{"compound": "amorphous HfO2 with 6.7 F per nm²", "system": "reaction [C4H9S]* + Ru(tmm)(CO)3 → [C4H9S]Ru(tmm)(CO)2* + CO (Ru(tmm)(CO)3 = tricarbonyl(trimethylenemethane)ruthenium) at a full inhibitor layer of butanethiol (bound by BuSH + F* → C4H9S* + HF; 4.2 per nm²), 1.19 nm² cell, gas at 10 Pa", "method": "transition-state theory on optB88-vdW//r2SCAN+rVV10", "remark": "not checked against measurements; an unconfirmed saddle; one patch of a glass that a learned potential made; the slab has a lower form; with estimated vibrations", "activation energy of the reaction from the adsorbed state, from the local Arrhenius slope at 250 °C [eV]": 2.22, "lg(k/s⁻¹) for the reaction starting from the adsorbed state, 250 °C": -8.7, "log10 of the reverse rate constant in s⁻¹ at 250 °C": 9.3, "log10 of the reactive sticking coefficient at 250 °C": -18.9}
{"compound": "Ru(0001) with O adatoms occupying 25% of the hcp hollow sites in a (2×2) array", "system": "reaction Hf(OtBu)4 → Hf(OtBu)3* + OtBu* (Hf(OtBu)4 = tetrakis(tert-butoxo)hafnium), at a gas pressure of 10 Pa, in a 1.76 nm² simulation cell", "method": "transition-state theory on optB88-vdW//r2SCAN+rVV10", "remark": "r2SCAN+rVV10 missed its lab check on sticking probabilities; includes a rearrangement of the surface; the saddle covers only part of the step; the saddle may be that of another motion", "activation energy of the reaction from the adsorbed state, from the local Arrhenius slope at 250 °C [eV]": 0.33, "lg(k/s⁻¹) for the reaction starting from the adsorbed state, 250 °C": 10.5, "log10 of the site-normalized forward reaction rate in s⁻¹ at 250 °C, treating the reaction as irreversible": 4.0}
{"compound": "amorphous Si3N4 with 4.3 NH2 and 4.3 NH per nm²", "system": "reaction N-H* + HfCp(NMe2)3 → N-Hf(C5H5)(NMe2)2* + HNMe2 (HfCp(NMe2)3 = (cyclopentadienyl)tris(dimethylamido)hafnium), 1.16 nm² cell, gas at 10 Pa", "method": "transition-state theory on HSE06-D3(BJ)//r2SCAN+rVV10", "remark": "r2SCAN+rVV10 missed its lab check on sticking probabilities; a lower, reacted state exists; its edge-sharing tetrahedra may be unusually reactive; one patch of a glass that a learned potential made; the slab has a lower form", "activation energy of the reaction from the adsorbed state, from the local Arrhenius slope at 250 °C [eV]": 0.53, "lg(k/s⁻¹) for the reaction starting from the adsorbed state, 250 °C": 6.0, "log10 of the reverse rate constant in s⁻¹ at 250 °C": 9.6, "log10 of the reactive sticking coefficient at 250 °C": -2.6}
{"compound": "bare W(110)", "system": "reaction Si2Cl6 → Si(SiCl3)Cl2* + Cl* at a full inhibitor layer of butanethiol (bound by BuSH → C4H9S* + ½ H2; 6.1 per nm²), less one molecule per cell,, 1.48 nm² cell, gas at 10 Pa", "method": "transition-state theory on rev-vdW-DF2//r2SCAN+rVV10", "remark": "not checked against measurements; from a constrained structure, not a true saddle; the reference layer relaxed to a lower form; the top may be a constrained point on the way into the layer; with estimated vibrations", "activation energy of the reaction from the adsorbed state, from the local Arrhenius slope at 400 °C [eV]": 1.04, "lg(k/s⁻¹) for the reaction starting from the adsorbed state, 400 °C": 4.7, "log10 of the site-normalized forward reaction rate in s⁻¹ at 400 °C, treating the reaction as irreversible": -5.7}
{"compound": "amorphous SiO2 with 4.1 OH per nm²", "system": "reaction O-H* + MoCl5 → O-MoCl4* + HCl at a full inhibitor layer of benzoic acid (bound by PhCOOH + OH* → C7H5O2* + H2O; 3.4 per nm²), less one molecule per cell,, 1.45 nm² cell, gas at 10 Pa", "method": "transition-state theory on rev-vdW-DF2//r2SCAN+rVV10", "remark": "not checked against measurements; one patch of a glass that a learned potential made; the slab has a lower form; with estimated vibrations", "activation energy of the reaction from the adsorbed state, from the local Arrhenius slope at 400 °C [eV]": 1.67, "lg(k/s⁻¹) for the reaction starting from the adsorbed state, 400 °C": 0.7, "log10 of the reverse rate constant in s⁻¹ at 400 °C": 8.4, "log10 of the reactive sticking coefficient at 400 °C": -9.2}
{"compound": "clean (100) surface of TiN", "system": "reaction [C2H5S]* + Mo(CO)6 → [C2H5S]Mo(CO)5* + CO at a full inhibitor layer of ethanethiol (bound by EtSH → C2H5S* + ½ H2; 5.0 per nm²), at a gas pressure of 10 Pa, in a 1.78 nm² simulation cell", "method": "transition-state theory on optB88-vdW//r2SCAN+rVV10", "remark": "not checked against measurements; an unconfirmed saddle; its electronic state is in doubt; other bonds change too; with estimated vibrations", "activation energy of the reaction from the adsorbed state, from the local Arrhenius slope at 250 °C [eV]": 1.47, "lg(k/s⁻¹) for the reaction starting from the adsorbed state, 250 °C": -3.6}
{"compound": "clean Cu(111)", "system": "reaction Co(CO)3(NO) → Co(CO)2(NO)* + CO* at a full inhibitor layer of aniline (bound by aniline → C6H6N* + ½ H2; 5.4 per nm²), less one molecule per cell,, at a gas pressure of 10 Pa, in a 1.48 nm² simulation cell", "method": "transition-state theory on optB88-vdW//r2SCAN+rVV10", "remark": "not checked against measurements; the top may be a constrained point on the way into the layer; with estimated vibrations", "activation energy of the reaction from the adsorbed state, from the local Arrhenius slope at 250 °C [eV]": 1.82, "lg(k/s⁻¹) for the reaction starting from the adsorbed state, 250 °C": -5.0, "log10 of the reverse rate constant in s⁻¹ at 250 °C": 10.6, "log10 of the site-normalized forward reaction rate in s⁻¹ at 250 °C, treating the reaction as irreversible": -14.8}
{"compound": "amorphous Al2O3 surface with an OH density of 7.2 nm⁻²", "system": "reaction O-H* + MoO2(acac)2 → O-MoO2(acac)* + Hacac (MoO2(acac)2 = bis(acetylacetonato)dioxomolybdenum) at a full inhibitor layer of acetic acid (bound by AcOH + OH* → C2H3O2* + H2O; 5.4 per nm²), at a gas pressure of 10 Pa, in a 1.11 nm² simulation cell", "method": "transition-state theory on optB88-vdW//r2SCAN+rVV10", "remark": "not checked against measurements; crowded by its periodic images; one patch of a glass that a learned potential made; the inhibitors move aside, over an unknown barrier; the reference layer relaxed to a lower form; the slab has a lower form; with estimated vibrations", "activation energy of the reaction from the adsorbed state, from the local Arrhenius slope at 250 °C [eV]": 2.61, "lg(k/s⁻¹) for the reaction starting from the adsorbed state, 250 °C": -15.0}
{"compound": "Si0.5Ge0.5(100)-(2×1) slab with one Cl adsorbed on each atom of the surface dimers", "system": "reaction GeCl4 → GeCl3* + Cl* (opening one of the surface's Si-Ge bonds), at a gas pressure of 10 Pa, in a 1.22 nm² simulation cell", "method": "transition-state theory on rev-vdW-DF2//r2SCAN+rVV10", "remark": "this method missed its lab check on sticking probabilities; a lower path may exist; one random arrangement of the alloy", "activation energy of the reaction from the adsorbed state, from the local Arrhenius slope at 250 °C [eV]": 2.55, "lg(k/s⁻¹) for the reaction starting from the adsorbed state, 250 °C": -12.1, "log10 of the reverse rate constant in s⁻¹ at 250 °C": -1.9, "log10 of the site-normalized forward reaction rate in s⁻¹ at 250 °C, treating the reaction as irreversible": -22.2}
{"compound": "clean Rh(111)", "system": "reaction Ru(EtCp)2 → Ru(EtCp)* + EtCp* (Ru(EtCp)2 = bis(ethylcyclopentadienyl)ruthenium) at a full inhibitor layer of butanethiol (bound by BuSH → C4H9S* + ½ H2; 7.0 per nm²), at a gas pressure of 10 Pa, in a 0.99 nm² simulation cell", "method": "transition-state theory on rev-vdW-DF2//r2SCAN+rVV10", "remark": "not checked against measurements; a surface atom is drawn up, over an unknown barrier; from a constrained structure, not a true saddle; its electronic state is in doubt; r2SCAN+rVV10's magnetism here may be an artefact; the top may be a constrained point on the way into the layer; with estimated vibrations", "activation energy of the reaction from the adsorbed state, from the local Arrhenius slope at 250 °C [eV]": 5.03, "lg(k/s⁻¹) for the reaction starting from the adsorbed state, 250 °C": -35.4, "log10 of the reactive sticking coefficient at 250 °C": -49.6}
{"compound": "a-WO3 surface (4.1 OH nm⁻²) representing the native oxide of tungsten", "system": "reaction Mo(cht)(CO)3 → Mo(cht)(CO)2* + CO (Mo(cht)(CO)3 = tricarbonyl(cycloheptatriene)molybdenum), at a gas pressure of 10 Pa, in a 1.46 nm² simulation cell", "method": "transition-state theory on r2SCAN+rVV10", "remark": "this method missed its lab check on sticking probabilities; a structure isn't fully relaxed; one patch of a glass that a learned potential made; the path was followed in a higher electronic state", "activation energy of the reaction from the adsorbed state, from the local Arrhenius slope at 250 °C [eV]": 1.71, "lg(A/s⁻¹) for the forward reaction of the adsorbed reactant, T = 250 °C": 13.7, "lg(k/s⁻¹) for the reaction starting from the adsorbed state, 250 °C": -2.9, "log10 of the reverse rate constant in s⁻¹ at 250 °C": 9.3, "log10 of the reactive sticking coefficient at 250 °C": -13.0}